Formula; Space group; Case; Method; Remark; Result
diamond cubic Si; Fd-3m; B on Si's site next to a vacancy of Si, charge 0, Cs symmetry, local vibrational mode: the highest of 2; RPBE at r²SCAN's lattice; -; vibrational wavenumber in the harmonic approximation using a cell with 64 sites and a single k point 693 cm^-1
α-cristobalite SiO2(101) with 4.9 single silanols per nm²; -; "band of the antisymmetric deformation of CH3 bonded to N (the lower in wavenumber of 2 such; one mode per cell) at the reacting site after the step O-Hf(C5H5)(NMe2)2* → O-HfH(C5H5)(NMe2)* + MeN=CH2 (earlier: HfCp(NMe2)3 binds at O-H and loses NMe2 as HNMe2), 1.6 nm² cell"; DFT (PBEsol); "such values missed their lab check in r2SCAN+rVV10; the product may have lower forms"; harmonic frequency ω 1359 cm^-1